Formula & Space group & Case & Theory & Result \\
\hline
scheelite LaNbO4 & - & - & r2SCAN & r2SCAN-BTE phonon thermal conductivity at room temperature, maximised over all directions 3.48 W/(m·K) \\
CsSb2S4 & P-1 & - & r2SCAN+rVV10 & r2SCAN-BTE phonon thermal conductivity at room temperature, maximised over all directions 1.38 W/(m·K) \\
NaCl-type GaN & - & - & r2SCAN & r2SCAN-BTE phonon thermal conductivity at room temperature, maximised over all directions 10.84 W/(m·K); bulk-normalised phonon thermal conductivity κ_ph/κ_ph,bulk at grain size d = 50 nm and T = 300 K (r2SCAN) 59.3 % \\
Bi6SeO12 & R-3 & - & r2SCAN & r2SCAN-BTE phonon thermal conductivity at room temperature, maximised over all directions 2.31 W/(m·K) \\
YCu2ScTe4 & P2/m & - & r2SCAN+rVV10 & r2SCAN-BTE phonon thermal conductivity at room temperature, maximised over all directions 2.41 W/(m·K) \\
ordered Mg0.25Hg0.75S & I-42m & temperature: 300 & r2SCAN+rVV10 & r2SCAN-BTE phonon thermal conductivity at room temperature, maximised over all directions 0.46 W/(m·K); directionally averaged lattice thermal conductivity κ_l at room temperature for a monoisotopic composition (Peierls–Boltzmann equation, r2SCAN) 0.43 W/(m·K); 4-phonon to total scattering rate ratio for heat-carrying modes (phonon BTE, r2SCAN, 300 K) 53.6 %; r2SCAN BTE mean free path Λ_50 at 50% thermal conductivity accumulation at room temperature 3.0 nm; aa component of the lattice thermal conductivity tensor at room temperature (BTE with r2SCAN force constants) 0.46 W/(m·K); κ_L along b at room temperature (r2SCAN, phonon BTE) 0.46 W/(m·K) \\
scheelite-type ZrSiO4 & - & - & r2SCAN & r2SCAN-BTE phonon thermal conductivity at room temperature, maximised over all directions 18.24 W/(m·K) \\
spinel Tm2MgSe4 & - & - & r2SCAN+rVV10 & r2SCAN-BTE phonon thermal conductivity at room temperature, maximised over all directions 5.44 W/(m·K) \\
Cu2HgSiSeS3 & Cm & - & r2SCAN & r2SCAN-BTE phonon thermal conductivity at room temperature, maximised over all directions 1.63 W/(m·K) \\
ordered Sn0.5Ge0.5Te & R3m & - & r2SCAN+rVV10 & r2SCAN-BTE phonon thermal conductivity at room temperature, maximised over all directions 1.97 W/(m·K) \\
Sr3Ga3N5 & P-1 & - & r2SCAN & r2SCAN-BTE phonon thermal conductivity at room temperature, maximised over all directions 4.31 W/(m·K) \\
K2NaAlAs2 & Ibam & - & r2SCAN & r2SCAN-BTE phonon thermal conductivity at room temperature, maximised over all directions 3.20 W/(m·K) \\
Sc3Ga5O12 & Pm & temperature: 300 & r2SCAN & r2SCAN-BTE phonon thermal conductivity at room temperature, maximised over all directions 18.91 W/(m·K); directionally averaged lattice thermal conductivity κ_l at room temperature for a monoisotopic composition (Peierls–Boltzmann equation, r2SCAN) 12.54 W/(m·K); 4-phonon to total scattering rate ratio for heat-carrying modes (phonon BTE, r2SCAN, 300 K) 5.9 %; r2SCAN BTE mean free path Λ_50 at 50% thermal conductivity accumulation at room temperature 55.7 nm; aa component of the lattice thermal conductivity tensor at room temperature (BTE with r2SCAN force constants) 7.96 W/(m·K); κ_L along b at room temperature (r2SCAN, phonon BTE) 18.91 W/(m·K) \\
Li2MgGeO4 & Pmn21 & - & r2SCAN & r2SCAN-BTE phonon thermal conductivity at room temperature, maximised over all directions 24.68 W/(m·K) \\
LuSnSbO6 & P312 & - & r2SCAN & r2SCAN-BTE phonon thermal conductivity at room temperature, maximised over all directions 15.34 W/(m·K) \\
Cd2ZnTe2Se & Cmc21 & - & r2SCAN+rVV10 & r2SCAN-BTE phonon thermal conductivity at room temperature, maximised over all directions 3.76 W/(m·K) \\
Ca3SnTe4 & P4/mmm & - & r2SCAN & r2SCAN-BTE phonon thermal conductivity at room temperature, maximised over all directions 2.65 W/(m·K) \\
Ga2Te2Se & Cc & - & r2SCAN+rVV10 & r2SCAN-BTE phonon thermal conductivity at room temperature, maximised over all directions 4.85 W/(m·K) \\
MgCd2O3 & Cmc21 & - & r2SCAN & r2SCAN-BTE phonon thermal conductivity at room temperature, maximised over all directions 11.18 W/(m·K) \\
Mg2HgZn2Se5 & I-4m2 & - & r2SCAN & r2SCAN-BTE phonon thermal conductivity at room temperature, maximised over all directions 3.20 W/(m·K) \\
BaMg2O3 & Immm & - & r2SCAN & r2SCAN-BTE phonon thermal conductivity at room temperature, maximised over all directions 11.14 W/(m·K) \\
Cu2BeGeS4 & I-4 & temperature: 300 & r2SCAN & r2SCAN-BTE phonon thermal conductivity at room temperature, maximised over all directions 8.27 W/(m·K); directionally averaged lattice thermal conductivity κ_l at room temperature for a monoisotopic composition (Peierls–Boltzmann equation, r2SCAN) 8.33 W/(m·K); 4-phonon to total scattering rate ratio for heat-carrying modes (phonon BTE, r2SCAN, 300 K) 10.5 %; r2SCAN BTE mean free path Λ_50 at 50% thermal conductivity accumulation at room temperature 158.7 nm; aa component of the lattice thermal conductivity tensor at room temperature (BTE with r2SCAN force constants) 8.27 W/(m·K); κ_L along b at room temperature (r2SCAN, phonon BTE) 8.27 W/(m·K) \\